Computed values

When a Ga atom (bonded to 5 O; 2.92 Å from the defect) at interstitial H (charge +1; as a hydroxyl; nearest metals Ga at 2.3 Å, Ga at 2.6 Å, Ga at 2.7 Å, Ga at 2.7 Å and Ga at 2.9 Å) in Ga2O3 (amorphous) is calculated with DFT-r2SCAN (remark: not checked against measurements; a learned potential made the glass; without the cell's charged background, about 0.2 eV higher per unit of positive charge; with the core hole its sign may differ), the Ga 1s BE shift (initial state only) vs. mean Ga BE of the defect-free film is -0.36 eV and the initial-state chemical shift of the Ga 1s XPS binding energy from the same atom's defect-free value is 0.12 eV.
We ran DFT-r2SCAN on a Ga atom (bonded to 5 O; 2.83 Å from the defect) at an O vacancy with one H 4.0 Å away (charge -1; as H on metal; the missing O was bonded to 2 Ga and 2 Zn; the metals nearest to the vacant site are Ga at 1.3 Å, Zn at 1.8 Å, Zn at 2.1 Å, Zn at 3.2 Å and Zn at 3.4 Å) in amorphous Ga-Zn mixed oxide with a molar Ga-to-Zn ratio of 1:1 (remark: not checked against measurements; a learned potential made the glass; metals trap two of the electrons; without the cell's charged background, about 0.2 eV higher per unit of positive charge; with the core hole its sign may differ) and found that its Ga 1s BE shift (initial state only) vs. mean Ga BE of the defect-free film is 0.30 eV and its initial-state chemical shift of the Ga 1s XPS binding energy from the same atom's defect-free value is 0.16 eV.
When a Ga atom (bonded to 4 O; 3.70 Å from the defect) at an O vacancy holding one H (charge +1; as H on metal; the missing O was bonded to 3 Ga; nearest metals Ga at 1.8 Å, Ga at 2.3 Å, Ga at 3.1 Å, Zn at 3.1 Å and Ga at 3.5 Å) in amorphous Ga-Zn mixed oxide with a molar Ga-to-Zn ratio of 5:1 is calculated with DFT-r2SCAN (remark: not checked against measurements; a learned potential made the glass; without the cell's charged background, about 0.2 eV higher per unit of positive charge; with the core hole its sign may differ), the Ga 1s BE shift (initial state only) vs. mean Ga BE of the defect-free film is 0.07 eV and the initial-state chemical shift of the Ga 1s XPS binding energy from the same atom's defect-free value is 0.04 eV.
We ran DFT-r2SCAN on a Ga atom (bonded to 5 O; 4.00 Å from the defect) at an O vacancy holding one H (charge -1; as H on metal; the missing O was bonded to 1 In and 2 Ga; nearest metals Ga at 1.8 Å, In at 2.4 Å, Ga at 2.8 Å, In at 3.4 Å and Ga at 3.5 Å) in amorphous 3:2:1 indium-gallium-zinc oxide (remark: not checked against measurements; a learned potential made the glass; it may ionize in a larger cell; metals trap two of the electrons, and in HSE06 such forms are almost never as stable as charge +1; without the cell's charged background, about 0.2 eV higher per unit of positive charge; with the core hole its sign may differ) and found that its Ga 1s BE shift (initial state only) vs. mean Ga BE of the defect-free film is -0.17 eV and its initial-state chemical shift of the Ga 1s XPS binding energy from the same atom's defect-free value is 0.13 eV.
We ran DFT-r2SCAN on a Ga atom (bonded to 4 O; 3.75 Å from the defect) at an O vacancy (charge 0; the missing O was bonded to 3 Ga; nearest metals Ga at 1.5 Å, Ga at 2.0 Å, Ga at 2.1 Å, In at 3.5 Å and Ga at 3.7 Å) in amorphous In-Ga mixed oxide with a molar In-to-Ga ratio of 1:5 (remark: not checked against measurements; a learned potential made the glass; with the core hole its sign may differ) and found that its Ga 1s BE shift (initial state only) vs. mean Ga BE of the defect-free film is 0.73 eV and its initial-state chemical shift of the Ga 1s XPS binding energy from the same atom's defect-free value is -0.12 eV.
We ran DFT-r2SCAN on a Ga atom (bonded to 4 O; to 5 O without the defect; 2.66 Å from the defect) at an O vacancy holding two H (charge +2; as one H on metal and a hydroxyl; the missing O was bonded to 2 In and 2 Ga; nearest metals Ga at 1.9 Å, Ga at 2.4 Å, In at 2.5 Å, In at 3.0 Å and In at 3.4 Å) in amorphous In-Ga-Zn oxide (In:Ga:Zn = 2:3:1) (remark: not checked against measurements; a learned potential made the glass; without the cell's charged background, about 0.2 eV higher per unit of positive charge; with the core hole its sign may differ) and found that its Ga 1s BE shift (initial state only) vs. mean Ga BE of the defect-free film is 0.61 eV and its initial-state chemical shift of the Ga 1s XPS binding energy from the same atom's defect-free value is 0.27 eV.
We ran DFT-r2SCAN on a Ga atom (bonded to 4 O; 3.84 Å from the defect) at an O vacancy holding one H (charge +1; as H on metal; the missing O was bonded to 3 Ga; nearest metals Ga at 1.6 Å, Ga at 2.8 Å, Ga at 2.9 Å, In at 3.1 Å and Ga at 3.5 Å) in amorphous In-Ga mixed oxide with a molar In-to-Ga ratio of 1:2 (remark: not checked against measurements; a learned potential made the glass; without the cell's charged background, about 0.2 eV higher per unit of positive charge; with the core hole its sign may differ) and found that its Ga 1s BE shift (initial state only) vs. mean Ga BE of the defect-free film is -0.27 eV and its initial-state chemical shift of the Ga 1s XPS binding energy from the same atom's defect-free value is -0.09 eV.
We ran DFT-r2SCAN on a Ga atom (bonded to 5 O; 2.98 Å from the defect) at interstitial H (charge -1; as H on metal; nearest metals Ga at 1.6 Å, Zn at 1.8 Å, Ga at 2.8 Å, Ga at 2.9 Å and Ga at 3.0 Å) in amorphous In-Ga-Zn oxide (In:Ga:Zn = 1:4:1) (remark: not checked against measurements; a learned potential made the glass; usually not the lowest form at this charge; without the cell's charged background, about 0.2 eV higher per unit of positive charge; with the core hole its sign may differ) and found that its Ga 1s BE shift (initial state only) vs. mean Ga BE of the defect-free film is -0.55 eV and its initial-state chemical shift of the Ga 1s XPS binding energy from the same atom's defect-free value is -0.11 eV.
We ran DFT-r2SCAN on a Ga atom (bonded to 4 O; 3.58 Å from the defect) at an O vacancy holding one H (charge +1; as H on metal; the missing O was bonded to 1 Ga and 3 Zn; nearest metals Ga at 1.7 Å, Zn at 2.0 Å, Zn at 2.1 Å, Zn at 2.6 Å and Zn at 3.4 Å) in amorphous 1:3:6 indium-gallium-zinc oxide (remark: not checked against measurements; a learned potential made the glass; without the cell's charged background, about 0.2 eV higher per unit of positive charge; with the core hole its sign may differ) and found that its Ga 1s BE shift (initial state only) vs. mean Ga BE of the defect-free film is 0.07 eV and its initial-state chemical shift of the Ga 1s XPS binding energy from the same atom's defect-free value is -0.01 eV.
When a Ga atom (bonded to 4 O; 3.41 Å from the defect) at an O vacancy holding two H (charge 0; as two H on metals; the missing O was bonded to 1 In, 1 Ga and 1 Zn; nearest metals Ga at 1.7 Å, Zn at 2.0 Å, In at 2.6 Å, Zn at 3.0 Å and In at 3.6 Å) in low-density a-InGaZnO4 (ρ = 5.24 g/cm³) is calculated with DFT-r2SCAN (remark: not checked against measurements; a learned potential made the glass; includes a lasting rearrangement of the glass; with the core hole its sign may differ), the Ga 1s BE shift (initial state only) vs. mean Ga BE of the defect-free film is -0.12 eV and the initial-state chemical shift of the Ga 1s XPS binding energy from the same atom's defect-free value is 0.04 eV.
When a Ga atom (bonded to 4 O; 3.21 Å from the defect) at an O vacancy (charge +2; the missing O was bonded to 1 Ga and 3 Zn; nearest metals Zn at 2.2 Å, Ga at 2.2 Å, Zn at 2.2 Å, Zn at 2.6 Å and Ga at 3.2 Å) in amorphous 2:1:3 indium-gallium-zinc oxide is calculated with DFT-r2SCAN (remark: not checked against measurements; a learned potential made the glass; includes a lasting rearrangement of the glass; without the cell's charged background, about 0.2 eV higher per unit of positive charge; with the core hole its sign may differ), the Ga 1s BE shift (initial state only) vs. mean Ga BE of the defect-free film is 0.28 eV and the initial-state chemical shift of the Ga 1s XPS binding energy from the same atom's defect-free value is 0.02 eV.
We ran DFT-r2SCAN on a Ga atom (bonded to 4 O; 3.24 Å from the defect) at interstitial H (charge -1; as H on metal; nearest metals Ga at 1.6 Å, Ga at 2.9 Å, In at 2.9 Å, In at 3.0 Å and Ga at 3.2 Å) in amorphous In-Ga mixed oxide with a molar In-to-Ga ratio of 3:1 (remark: not checked against measurements; a learned potential made the glass; usually not the lowest form at this charge; without the cell's charged background, about 0.2 eV higher per unit of positive charge; with the core hole its sign may differ) and found that its Ga 1s BE shift (initial state only) vs. mean Ga BE of the defect-free film is -0.13 eV and its initial-state chemical shift of the Ga 1s XPS binding energy from the same atom's defect-free value is -0.01 eV.
When a Ga atom (bonded to 4 O; 3.23 Å from the defect) at an O vacancy (charge +2; the missing O was bonded to 1 In and 2 Ga; nearest metals Ga at 2.1 Å, Ga at 2.2 Å, In at 2.3 Å, Ga at 3.2 Å and In at 3.5 Å) in amorphous In-Ga oxide (In:Ga = 2:1) is calculated with DFT-r2SCAN (remark: not checked against measurements; a learned potential made the glass; without the cell's charged background, about 0.2 eV higher per unit of positive charge; with the core hole its sign may differ), the Ga 1s BE shift (initial state only) vs. mean Ga BE of the defect-free film is -0.03 eV and the initial-state chemical shift of the Ga 1s XPS binding energy from the same atom's defect-free value is 0.08 eV.
When a Ga atom (neighbours O at 1.82, 1.86 and 1.91 Å; H at 1.61 Å; nearest metal Ga at 3.06 Å; 1.61 Å from the defect) at an O vacancy with one H 3.6 Å away (charge -1; as H on metal; the missing O was bonded to 2 Ga and 1 Zn; the metals nearest to the vacant site are Ga at 1.5 Å, Ga at 1.6 Å, Zn at 2.1 Å, Ga at 3.2 Å and Ga at 3.2 Å) in amorphous Ga-Zn mixed oxide with a molar Ga-to-Zn ratio of 2:1 is calculated with DFT-r2SCAN (remark: not checked against measurements; a learned potential made the glass; metals trap two of the electrons; includes a lasting rearrangement of the glass; without the cell's charged background, about 0.2 eV higher per unit of positive charge; with the core hole its sign may differ), the Ga 1s BE shift (initial state only) vs. mean Ga BE of the defect-free film is 0.36 eV and the initial-state chemical shift of the Ga 1s XPS binding energy from the same atom's defect-free value is 0.24 eV.
We ran DFT-r2SCAN on a Ga atom (bonded to 4 O; to 5 O without the defect; 2.22 Å from the defect) at an O vacancy (charge +2; the missing O was bonded to 1 In and 2 Ga; nearest metals Ga at 2.2 Å, Ga at 2.3 Å, In at 2.5 Å, Ga at 2.8 Å and Ga at 3.6 Å) in amorphous In-Ga mixed oxide with a molar In-to-Ga ratio of 1:1 (remark: not checked against measurements; a learned potential made the glass; without the cell's charged background, about 0.2 eV higher per unit of positive charge; with the core hole its sign may differ) and found that its Ga 1s BE shift (initial state only) vs. mean Ga BE of the defect-free film is 0.71 eV and its initial-state chemical shift of the Ga 1s XPS binding energy from the same atom's defect-free value is 0.60 eV.